Calculated properties

With PBEsol + non-self-consistent spin-orbit coupling on rescaled r2SCAN geometries, we obtain for a freestanding 1.13-nm-thick (101)-oriented thin film of NW₂ [I4₁/amd, #141] (18 atomic planes, top and bottom surfaces W-terminated, each truncated 0.94 Å outside the adjacent N/W plane, at 300 K with current in the [010] direction) (remark: not checked against measurements; functionals differ widely on its moments) a ballistic Landauer conductance per unit width at μ − EF = -0.2 eV of 6.00 G₀/nm, a ballistic Landauer conductance per unit width at μ − EF = -0.1 eV of 5.26 G₀/nm, a ballistic Landauer conductance per unit width at μ − EF = +0.1 eV of 5.90 G₀/nm and a ballistic Landauer conductance per unit width at μ − EF = +0.2 eV of 5.32 G₀/nm.

Calculations on an ordered monolayer of the silanetriol C8H20O3Si (O-H* + R-Si(OH)3 → O-Si(OH)2R* + H2O, R = octyl) on monoclinic HfO₂(001) hydroxylated to 7.6 bridging OH nm⁻² (molecules packed at 3.79 per nm², 1 to a cell) with optB88-vdW on rev-vdW-DF2 geometries (remark: this kind of calculation missed its lab check; such changes were mostly too negative; the silanes aren't cross-linked) yield a ΔΦ (vacuum level shift, no band bending) of -0.59 eV.

With r²SCAN, we obtain for polar orthorhombic ZrO₂ (space group 29) with cation-site Nd at 6.25% and compensating O vacancies on 1.56% of the O sublattice (single-domain (001) epitaxial film at 0% in-plane biaxial strain, single Zr₃₀Nd₂O₆₃ SQS, 1 ∥ long axis, 3 ∥ polarization defined relative to the fluorite phase) (remark: not checked against measurements) a piezoelectric modulus e33 of -1.50 C/m², a piezoelectric modulus e31 of -1.78 C/m², a piezoelectric modulus e32 of -1.87 C/m², a piezoelectric modulus e15 of -0.31 C/m² and a piezoelectric modulus e24 of 0.69 C/m².

Calculations on the exit-channel complex of the gas-phase IrH(CO)₄ + O → Ir(CO)₄ + OH abstraction (S = 1) with r2SCAN-D4//ωB97X-D3(BJ) (remark: not checked against measurements; strong spin-orbit coupling is left out) yield a 298 K enthalpy referenced to the isolated reactants of -151.5 kJ mol⁻¹.

With ωB97M(2) with measured sublimation enthalpies and rev-vdW-DF2's formation energy of the solid, we obtain for the overall reaction ScI₃(g) + (5/4) Si₂H₆(g) = ScSi(s) + (3/2) SiI₂(g) + (15/4) H₂(g) (remark: the same calculation in ωB97M-V missed its lab check) a ΔrH(298 K) of 1.98 eV.

Calculations on a layer of O adatoms on Ru(101̄0) (4.3 O/nm²) with BEEF-vdW on rescaled rev-vdW-DF2 geometries (remark: the same calculation in rev-vdW-DF2 missed its lab check on pure metals) yield an average binding energy per O with μ_O = E(H₂O, g) − E(H₂, g), negative if exothermic of -0.24 eV.

With B3LYP-D4/C-PCM, we obtain for the second intermediate in the aqueous cleavage of the Si-Si bond of SiH3-SiH3 (a cluster model of silicon) by water (4 further explicit waters, in pure water, associative path; at this point: with the bond broken and a new group on the center) a d(Si–Si) for the bond to the leaving group of 4.170 Å, a new Si–O bond length of 1.665 Å and a new bond–leaving group bond angle of 42 degrees.

With optB88-vdW//rev-vdW-DF2, we obtain for HI* → H* + I* on IrAl(110) (Al/Ir-terminated) with 4.9 I/nm² preadsorbed (in-plane cell area 1.02 nm²) (remark: the same calculation in rev-vdW-DF2 missed its lab check on clean surfaces' barriers; the clean surface's value is doubtful) a ΔEa,app (covered − clean), with gas-phase reference states of 0.16 eV.

With r²SCAN, we obtain for Ti impurity in the Σ5 (001) twist GB of fcc Al (solute at the most compressed Al site of the GB, 1 atom per 0.80 nm²) (remark: this method missed its lab check; may depend on the cell's size) a dopant or impurity segregation energy, bulk Al substitutional site as zero (negative if trapped) of -0.15 eV.

Calculations on an O atom (bonded to 1 In and 2 Ga; to 2 In and 2 Ga without the defect; 3.01 Å from the defect) at an O vacancy holding one H (charge -1; as H on metal; the missing O was bonded to 3 In; nearest metals In at 1.8 Å, In at 2.3 Å, In at 2.5 Å, Zn at 2.9 Å and Ga at 3.0 Å) in non-crystalline In–Ga–Zn oxide with [In]:[Ga]:[Zn] = 2:3:1 with r²SCAN (remark: such values missed their lab check; a learned potential made the glass; metals trap two of the electrons, and in HSE06 such forms are almost never as stable as charge +1) yield a ¹⁷O quadrupolar coupling constant C_Q of 5.97 MHz and an asymmetry parameter of the nuclear quadrupole interaction of 0.25.

With PBE0-D4//rev-vdW-DF2, we obtain for solid Re(C10H8N)(CO)3 (C10H8N has SMILES C1=C[N-]C(=C2C=CC=C2)C=C1) (molecular crystal, space group P21/c, 4 formula units per primitive cell) (remark: the same calculation in rev-vdW-DF2 missed its lab check on differences between like compounds; melting and decomposition are ignored; this method overstates metal-organics' vapor pressures, on average over tenfold; a very soft mode may overstate the entropy and pressure) a log10 vapour pressure (Pa) at 25 °C of -1.7, a log10 vapour pressure (Pa) at 50 °C of -0.2, a log10 vapour pressure (Pa) at 100 °C of 2.2, a log10 vapour pressure (Pa) at 150 °C of 4.0 and a sublimation temperature T_sub at a vapour pressure of 1 mmHg of 372 K.

Calculations on CdSe [F4̄3m, #216] (stretched along [111], otherwise unconstrained) with RPBE yield a σ_true (tension, ε = 13.8%) of 5.33 GPa and a σ_true (tension, ε = 15%) of 5.01 GPa.

With HISS, we obtain for V_O + N near the Al₂O₃/GaN(0001) interface (0.8 Å deep in a-Al₂O₃ on Ga-face GaN (0001), interface 1) (remark: one site in one model; not checked against measurements) a binding energy of N relative to a free N atom (positive if bound), charge state +1 before and after binding of 4.03 eV, a binding energy of N relative to a free N atom (positive if bound), charge state 0 before and after binding of 5.21 eV and a N removal energy referenced to the free atom at EF = Ev + Eg of GaN (positive if bound) of 7.41 eV.

With binary-encounter-Bethe (BEB) theory on G0W0 levels//ωB97X-D3(BJ), we obtain for gaseous SnEtCl2 (name: dichloro(ethyl)tin) (remark: not checked against measurements) an energy of the electron-impact ionisation cross-section maximum of 65 eV.

With r2SCAN on HSE06 geometries, we obtain for La on Al's site next to Y on Al's site in α-Al2O3 [R-3c] (charge +2, spin 1, about C1 symmetry, nucleus: O with 3 Al at 1.87 to 2.01 Å and 1 O at 2.11 Å, with the most spin) (remark: in a test radical the isotropic part was over 25% off the all-electron value) an isotropic ¹⁷O hyperfine constant A_iso of -40.9 MHz and an electron–nuclear dipolar coupling constant T for ¹⁷O (A∥ = A_iso + 2T) of -42.4 MHz.

With r²SCAN, we obtain for an O atom (bonded to 1 In, 1 Ga and 2 Zn; 3.90 Å from the defect) at interstitial H (charge +1; as a hydroxyl; nearest metals Zn at 2.5 Å, Zn at 2.5 Å, Zn at 2.6 Å, Ga at 3.1 Å and In at 3.6 Å) in amorphous In-Ga-Zn oxide (In:Ga:Zn = 1:3:6) (remark: not checked against measurements; a learned potential made the glass; includes a lasting rearrangement of the glass; without the cell's charged background, about 0.2 eV higher per unit of positive charge; with the core hole its sign may differ) an initial-state O 1s binding energy relative to the average for oxygen in the defect-free film of 0.13 eV and a ΔEB(O 1s, initial state) with respect to the same site in the defect-free cell of 0.02 eV.